DFT results

When Cu2O3(110) surface (Fdd2, no. 43) (14.9 Å film) is calculated with mBEEF (remark: doubtful: it includes the strain energy of another functional's geometry), the γ_surf is 1.29 J/m^2.
We ran DFT-PBEsol on Hf2Ir2CoNiAl2 (P-4m2, no. 115) and found that its D(E) averaged from about 0.4 eV below to about 0.4 eV above EF is 0.524 states/eV per atom, its DOS spin polarization near EF is 8.82 % and its largest local magnetic moment (spin contribution) is 1.006 μ_B.
We ran DFT (r2SCAN) on Mn2Fe5Co(100) surface (I4mm, no. 107) (5.9 Å film) (remark: doubtful) and found that its γ_surf is 2.17 J/m^2.
We ran optPBE-vdW on RhAsP (P21/c, no. 14) (remark: doubtful) and found that its electron band mass is 0.42 m_e.
We ran MVS on a film, in (001) orientation, of Sr3AgIn (about 11 Å thick ({110} on the underlying tetragonal axes)) and found that its E_vac − EF is 2.97 eV.
We ran MS1 on a neutral Mg-on-Hf antisite in Mg3Hf2TaN6 (C2/m) (36-atom cell, from the pure elements) (remark: doubtful: it includes the strain energy of another functional's geometry) and found that its defect formation energy is 1.10 eV.
When a neutral S-on-Br antisite defect (S_Br) in a sheet of ZrSHBr (48-atom cell) is calculated with optB86b-vdW, the M_tot per cell is 1 μ_B and the largest local magnetic moment (spin contribution) is 0.045 μ_B.
When Fe2RuCo5Ni2 (Cm, no. 8) is calculated with DFT-PBEsol, the D(E) averaged from about 0.4 eV below to about 0.4 eV above EF is 1.285 states/eV per atom, the DOS spin polarization near EF is -17.84 %, the largest local magnetic moment (spin contribution) is 2.331 μ_B and the energy relative to the composition-weighted average of Fe3Co5Ni2 and Ru3Co5Ni2 in their Cm forms is 6.428 meV atom⁻¹.
When Ti3CuAl2(001) surface (P2/m, no. 10) (6.8 Å film) is calculated with rev-vdW-DF2 (remark: doubtful: it includes the strain energy of another functional's geometry), the γ_surf is 1.94 J/m^2.
When PbCl2-type EuCl2(010) surface (6.6 Å film) is calculated with DFT (r2SCAN), the conduction band minimum below the vacuum level is 2.61 eV.
We ran DFT (LDA) on a 2D slab of MnS2 (P-3m1, no. 164) (2 layers) and found that its E_vac − EF is 5.90 eV.
When substitutional Hg on the Ga site (Hg_Ga) (11-fold site) in Co2Ga3 (P-3m1, no. 164) (5.56% Hg) is calculated with DFT (r2SCAN), the lattice parameter a is 4.003 angstrom, the lattice parameter c is 4.896 angstrom, the average distance from the impurity site to the 11 nearest atoms is 2.742 angstrom and the ΔV_atom/V_atom is 1.709 %.